## reaction Ru(cymene)(chd)* + O* → Ru(cyclo[C(C(CH3)2)CHCHC(CH3)CHCH])(chd)* + OH* on Ru(10-11), chd: 1,3-cyclohexadiene, cymene: p-cymene
rev-vdW-DF2 results
remark: this method puts whole depositions too far uphill
reaction energy E_rxn, non-interacting separate adsorbates: -2.49 eV

## reaction MoCpCl* → MoCl* + (Cp)* on Mo(110)
optB88-vdW//rev-vdW-DF2 results
remark: this method puts whole depositions too far uphill
reaction energy E_rxn, non-interacting separate adsorbates: 0.27 eV